gas-phase reaction Ru(dmbd)(CO)3 → Ru(CO)3 + dmbd, dmbd: 2,3-dimethylbutadiene
functional: a collision-limit estimate on r²SCAN-D4//PBE0-D3(BJ)
remark: not checked against measurements
upper limit of log10 k∞ (k∞ in s⁻¹) at 200 °C: -10.1
upper limit of log10 k∞ (k∞ in s⁻¹) at 300 °C: -4.8
upper limit of log10 k∞ (k∞ in s⁻¹) at 400 °C: -1.0

gas-phase reaction [SrEt2]2 → 2 SrEt2
functional: a collision-limit estimate on r²SCAN-D4//PBE0-D3(BJ)
remark: not checked against measurements
upper limit of log10 k∞ (k∞ in s⁻¹) at 200 °C: -6.6
upper limit of log10 k∞ (k∞ in s⁻¹) at 300 °C: -2.2
upper limit of log10 k∞ (k∞ in s⁻¹) at 400 °C: 0.8

gas-phase reaction MnBr → Mn + Br
functional: a collision-limit estimate on ωB97M(2)//PBE0-D3(BJ)
remark: not checked against measurements
upper limit of log10 k∞ (k∞ in s⁻¹) at 200 °C: -18.2
upper limit of log10 k∞ (k∞ in s⁻¹) at 300 °C: -12.6
upper limit of log10 k∞ (k∞ in s⁻¹) at 400 °C: -8.6

the gas-phase reaction SiF3(OH) → SiF3 + OH
functional: a collision-limit estimate on PBE0-D3(BJ)
remark: not checked against measurements
upper limit of log10 k∞ (k∞ in s⁻¹) at 200 °C: -43.5
upper limit of log10 k∞ (k∞ in s⁻¹) at 300 °C: -32.8
upper limit of log10 k∞ (k∞ in s⁻¹) at 400 °C: -25.3

the gas-phase reaction ZrCl3(O2CH) → ZrCl3 + O2CH
functional: a collision-limit estimate on PBE0-D3(BJ)
remark: not checked against measurements
upper limit of log10 k∞ (k∞ in s⁻¹) at 200 °C: -34.7
upper limit of log10 k∞ (k∞ in s⁻¹) at 300 °C: -25.3
upper limit of log10 k∞ (k∞ in s⁻¹) at 400 °C: -18.8

gas-phase reaction Ge(NMe2)3(OH) → Ge(NMe2)2(OH) + NMe2
functional: a collision-limit estimate on PBE0-D3(BJ)
remark: not checked against measurements
upper limit of log10 k∞ (k∞ in s⁻¹) at 200 °C: -11.3
upper limit of log10 k∞ (k∞ in s⁻¹) at 300 °C: -5.7
upper limit of log10 k∞ (k∞ in s⁻¹) at 400 °C: -1.9

the gas-phase reaction GeH3(NEtMe) → GeH3 + NEtMe
functional: a collision-limit estimate on r²SCAN-D4//PBE0-D3(BJ)
remark: not checked against measurements
upper limit of log10 k∞ (k∞ in s⁻¹) at 200 °C: -10.2
upper limit of log10 k∞ (k∞ in s⁻¹) at 300 °C: -5.2
upper limit of log10 k∞ (k∞ in s⁻¹) at 400 °C: -1.7

gas-phase reaction InCl3(NH2Me) → InCl3 + MeNH2
functional: a collision-limit estimate on ωB97M-V//PBE0-D3(BJ)
remark: not checked against measurements
upper limit of log10 k∞ (k∞ in s⁻¹) at 200 °C: 2.8
upper limit of log10 k∞ (k∞ in s⁻¹) at 300 °C: 5.4
upper limit of log10 k∞ (k∞ in s⁻¹) at 400 °C: 7.3

gas-phase reaction Hf(NH2)(NMe2)3 → Hf(NMe2)3 + NH2
functional: a collision-limit estimate on PBE0-D3(BJ)
remark: not checked against measurements
upper limit of log10 k∞ (k∞ in s⁻¹) at 200 °C: -29.8
upper limit of log10 k∞ (k∞ in s⁻¹) at 300 °C: -21.6
upper limit of log10 k∞ (k∞ in s⁻¹) at 400 °C: -15.8

gas-phase reaction In(hfac) → In + hfac, hfac: hexafluoroacetylacetonato
functional: a collision-limit estimate on PBE0-D3(BJ)
remark: not checked against measurements; spin-orbit coupling is treated only roughly
upper limit of log10 k∞ (k∞ in s⁻¹) at 200 °C: -27.5
upper limit of log10 k∞ (k∞ in s⁻¹) at 300 °C: -19.7
upper limit of log10 k∞ (k∞ in s⁻¹) at 400 °C: -14.2

gas-phase reaction CH3Br → CH3 + Br
functional: a collision-limit estimate on CCSD(T)//PBE0-D3(BJ)
remark: not checked against measurements
upper limit of log10 k∞ (k∞ in s⁻¹) at 200 °C: -15.1
upper limit of log10 k∞ (k∞ in s⁻¹) at 300 °C: -9.6
upper limit of log10 k∞ (k∞ in s⁻¹) at 400 °C: -5.7

gas-phase reaction MoCl5(AsH3) → MoCl5 + AsH3
functional: a collision-limit estimate on r²SCAN-D4//PBE0-D3(BJ)
remark: not checked against measurements
upper limit of log10 k∞ (k∞ in s⁻¹) at 200 °C: 12.6

gas-phase reaction MoO2(tBu-amd)2 → MoO2(tBu-amd) + tBu-amd, tBu-amd: N,N'-di-tert-butylacetamidinato
functional: a collision-limit estimate on ωB97M(2)//PBE0-D3(BJ)
remark: not checked against measurements
upper limit of log10 k∞ (k∞ in s⁻¹) at 200 °C: -7.8
upper limit of log10 k∞ (k∞ in s⁻¹) at 300 °C: -2.4
upper limit of log10 k∞ (k∞ in s⁻¹) at 400 °C: 1.3

gas-phase reaction BMe2(OiPr) → BMe2 + OiPr
functional: a collision-limit estimate on CCSD(T)//PBE0-D3(BJ)
remark: not checked against measurements
upper limit of log10 k∞ (k∞ in s⁻¹) at 200 °C: -44.2
upper limit of log10 k∞ (k∞ in s⁻¹) at 300 °C: -33.0
upper limit of log10 k∞ (k∞ in s⁻¹) at 400 °C: -25.1

gas-phase reaction Hf(SiH3)(OMe)3 → Hf(OMe)3 + SiH3
functional: a collision-limit estimate on ωB97M-V//PBE0-D3(BJ)
remark: not checked against measurements
upper limit of log10 k∞ (k∞ in s⁻¹) at 200 °C: -11.7
upper limit of log10 k∞ (k∞ in s⁻¹) at 300 °C: -6.3
upper limit of log10 k∞ (k∞ in s⁻¹) at 400 °C: -2.4

the gas-phase reaction Ag(hfac)(PH3) → Ag(hfac) + PH3, hfac: hexafluoroacetylacetonato
functional: a collision-limit estimate on ωB97M(2)//PBE0-D3(BJ)
remark: not checked against measurements
upper limit of log10 k∞ (k∞ in s⁻¹) at 200 °C: 3.0
upper limit of log10 k∞ (k∞ in s⁻¹) at 300 °C: 5.4
upper limit of log10 k∞ (k∞ in s⁻¹) at 400 °C: 7.0

gas-phase reaction CrO2(NMe2)2 → CrO2(NMe2) + NMe2
functional: a collision-limit estimate on CCSD(T)//PBE0-D3(BJ)
remark: not checked against measurements
upper limit of log10 k∞ (k∞ in s⁻¹) at 200 °C: -7.3
upper limit of log10 k∞ (k∞ in s⁻¹) at 300 °C: -2.5
upper limit of log10 k∞ (k∞ in s⁻¹) at 400 °C: 0.9

gas-phase reaction GaH2(vinyl) → GaH2 + vinyl
functional: a collision-limit estimate on CCSD(T)//PBE0-D3(BJ)
remark: not checked against measurements
upper limit of log10 k∞ (k∞ in s⁻¹) at 200 °C: -21.2
upper limit of log10 k∞ (k∞ in s⁻¹) at 300 °C: -14.3
upper limit of log10 k∞ (k∞ in s⁻¹) at 400 °C: -9.5

the gas-phase reaction CrO2(OH)2 → CrO2(OH) + OH
functional: a collision-limit estimate on ωB97M-V//PBE0-D3(BJ)
remark: not checked against measurements; unsure, as CCSD(T) disagrees
upper limit of log10 k∞ (k∞ in s⁻¹) at 200 °C: -15.4
upper limit of log10 k∞ (k∞ in s⁻¹) at 300 °C: -9.5
upper limit of log10 k∞ (k∞ in s⁻¹) at 400 °C: -5.3

gas-phase reaction NiCl2(NH3) → NiCl2 + NH3
functional: a collision-limit estimate on ωB97M(2)//PBE0-D3(BJ)
remark: not checked against measurements
upper limit of log10 k∞ (k∞ in s⁻¹) at 200 °C: 3.3
upper limit of log10 k∞ (k∞ in s⁻¹) at 300 °C: 5.6
upper limit of log10 k∞ (k∞ in s⁻¹) at 400 °C: 7.1

gas-phase reaction SiF3(NSi2H6) → SiF3 + NSi2H6, NSi2H6: disilylamido
functional: a collision-limit estimate on r²SCAN-D4//PBE0-D3(BJ)
remark: not checked against measurements
upper limit of log10 k∞ (k∞ in s⁻¹) at 200 °C: -33.5
upper limit of log10 k∞ (k∞ in s⁻¹) at 300 °C: -24.2
upper limit of log10 k∞ (k∞ in s⁻¹) at 400 °C: -17.7

gas-phase reaction GeH2F2 → GeHF2 + H
functional: a collision-limit estimate on CCSD(T)//PBE0-D3(BJ)
remark: not checked against measurements
upper limit of log10 k∞ (k∞ in s⁻¹) at 200 °C: -22.5
upper limit of log10 k∞ (k∞ in s⁻¹) at 300 °C: -15.5
upper limit of log10 k∞ (k∞ in s⁻¹) at 400 °C: -10.7

the gas-phase reaction RuO2 → RuO + O
functional: a collision-limit estimate on ωB97M-V//PBE0-D3(BJ)
remark: not checked against measurements; spin-orbit coupling is treated only roughly
upper limit of log10 k∞ (k∞ in s⁻¹) at 200 °C: -39.7
upper limit of log10 k∞ (k∞ in s⁻¹) at 300 °C: -29.8
upper limit of log10 k∞ (k∞ in s⁻¹) at 400 °C: -22.8

gas-phase reaction HfCl3(OPh) → HfCl3 + OPh
functional: a collision-limit estimate on PBE0-D3(BJ)
remark: not checked against measurements
upper limit of log10 k∞ (k∞ in s⁻¹) at 200 °C: -28.7
upper limit of log10 k∞ (k∞ in s⁻¹) at 300 °C: -20.5
upper limit of log10 k∞ (k∞ in s⁻¹) at 400 °C: -14.7